First-principles data

cadmium mercury zinc selenide (CdHgZn2Se4) (space group P3m1) by PET-OMAD-S (machine-learned potential) -> c44 17.18 GPa
Li6MgO4 (space group P63mc) by MACE-MPA-0 (machine-learned potential) -> c44 36.19 GPa, ν_VRH 0.330, aggregate compressional wave velocity VP 7.636 km s⁻¹, transverse sound velocity vt of the polycrystalline aggregate 3.843 km s⁻¹, Debye temperature (elastic) 608.1 K
SbTiO3 (space group R3m) by MACE-MPA-0 (machine-learned potential) -> c44 29.05 GPa, ν_VRH 0.338, aggregate compressional wave velocity VP 5.204 km s⁻¹, transverse sound velocity vt of the polycrystalline aggregate 2.574 km s⁻¹, Debye temperature (elastic) 358.2 K
Mn2Hg2S3Se (space group R3m) by MACE-MPA-0 (machine-learned potential) (remark: not the ground state) -> c44 9.53 GPa, ν_VRH 0.377, aggregate compressional wave velocity VP 3.243 km s⁻¹, transverse sound velocity vt of the polycrystalline aggregate 1.442 km s⁻¹, Debye temperature (elastic) 164.4 K
hafnium tungsten sulfide (HfWS8) (space group P422) by MACE-MPA-0 (machine-learned potential) -> c44 29.46 GPa
AgAuPb4 (space group I422) by MACE-MPA-0 (machine-learned potential) -> c44 10.61 GPa
half-Heusler MgAuSn by PBEsol -> c44 34.96 GPa, ν_VRH 0.327, aggregate compressional wave velocity VP 3.733 km s⁻¹, transverse sound velocity vt of the polycrystalline aggregate 1.893 km s⁻¹, Debye temperature (elastic) 225.4 K
HgCdSTe (space group P3m1) by Stillinger-Weber (force field) -> c44 19.69 GPa, ν_VRH 0.322, aggregate compressional wave velocity VP 3.416 km s⁻¹, transverse sound velocity vt of the polycrystalline aggregate 1.751 km s⁻¹, Debye temperature (elastic) 189.8 K
lithium lead triiodide (space group Pm-3m) by LDA -> c44 1.82 GPa, ν_VRH 0.351
Ge5Si9 (space group R3m) by Tersoff (force field) -> c44 48.76 GPa, ν_VRH 0.246, theoretical Vickers hardness (Hv, empirical model) 8.262 GPa, aggregate compressional wave velocity VP 6.817 km s⁻¹, transverse sound velocity vt of the polycrystalline aggregate 3.957 km s⁻¹, Debye temperature (elastic) 474.6 K
WTaO4 (space group P-421m) by PET-OMat-S (machine-learned potential) (remark: doubtful: it relaxed to a cell whose proportions differ from the given one's by over 8%) -> c44 62.65 GPa, ν_VRH 0.332, aggregate compressional wave velocity VP 5.716 km s⁻¹, transverse sound velocity vt of the polycrystalline aggregate 2.867 km s⁻¹, Debye temperature (elastic) 411.8 K
Mo-Cr-Pb compound Mo3Cr3Pb2 (space group R32) by PET-OMat-S (machine-learned potential) -> c44 51.38 GPa, ν_VRH 0.347, aggregate compressional wave velocity VP 3.950 km s⁻¹, transverse sound velocity vt of the polycrystalline aggregate 1.910 km s⁻¹, Debye temperature (elastic) 251.8 K